{"formula": "calcium metagermanate(001)", "sg": "C2/c", "case": "10.7 Å thin film", "xc": "r²SCAN", "surface energy σ [J m⁻²]": 0.8}
{"formula": "CdHg2SeTe2(010)", "sg": "Cmc2_1", "case": "3.9 Å thin film", "xc": "PET-MAD-S 1.6 (machine-learned potential)", "surface energy σ [J m⁻²]": 0.2}
{"formula": "TiTaMoCo(110)", "sg": "F-43m", "case": "8.7 Å thin film", "xc": "N12", "remark": "doubtful: it includes the strain energy of another functional's geometry", "surface energy σ [J m⁻²]": 2.7}
{"formula": "LiLaAg2P2", "sg": "P-3m1", "case": "(10-10) surface, 14.8 Å film", "xc": "HSE06", "remark": "doubtful: it includes the strain energy of another functional's geometry", "surface energy σ [J m⁻²]": 1.2}
{"formula": "Au2CuZn4", "sg": "R-3m", "case": "(0001) surface, 20.4 Å film", "xc": "r²SCAN", "surface energy σ [J m⁻²]": 0.9}
{"formula": "MgPd5Ag4(110)", "sg": "P4/mmm", "case": "8.9 Å thin film", "xc": "r²SCAN", "surface energy σ [J m⁻²]": 1.2}
{"formula": "Y2Rh2Zn(010)", "sg": "Immm", "case": "11.6 Å thin film", "xc": "optB86b-vdW", "remark": "doubtful: it includes the strain energy of another functional's geometry", "surface energy σ [J m⁻²]": 1.7}
{"formula": "Nb3Ni5Sb5(100)", "sg": "C2", "case": "4.6 Å thin film", "xc": "HSE06", "remark": "doubtful: it includes the strain energy of another functional's geometry", "surface energy σ [J m⁻²]": 1.6}
{"formula": "WMoCr(11-20)", "sg": "P3m1", "case": "6.5 Å thin film", "xc": "r²SCAN", "surface energy σ [J m⁻²]": 3.4}
{"formula": "CaSb", "sg": "R3m", "case": "(11-20) surface, 9.7 Å film", "xc": "r²SCAN", "surface energy σ [J m⁻²]": 0.7}
{"formula": "RhPd(11-20)", "sg": "P3m1", "case": "8.1 Å thin film", "xc": "optB88-vdW", "remark": "doubtful: it includes the strain energy of another functional's geometry", "surface energy σ [J m⁻²]": 2.2}
{"formula": "BaAuGe(11-20)", "sg": "P-6m2", "case": "11.1 Å thin film", "xc": "HSE06", "remark": "doubtful: it includes the strain energy of another functional's geometry", "surface energy σ [J m⁻²]": 0.7}
{"formula": "HfTaSi(100)", "sg": "P4/nmm", "case": "11.3 Å thin film", "xc": "LDA", "remark": "doubtful: it includes the strain energy of another functional's geometry", "surface energy σ [J m⁻²]": 2.9}
{"formula": "VNi6Ge6", "sg": "P6/mmm", "case": "(10-11) surface, 3.8 Å film", "xc": "r²SCAN", "surface energy σ [J m⁻²]": 1.3}
{"formula": "Sc3SeS2(001)", "sg": "Immm", "case": "22.2 Å thin film", "xc": "HSE06", "remark": "doubtful: it includes the strain energy of another functional's geometry", "surface energy σ [J m⁻²]": 1.2}
{"formula": "Ca4Ir(001)", "sg": "I4_1/amd", "case": "8.1 Å thin film", "xc": "PBEsol", "surface energy σ [J m⁻²]": 0.6}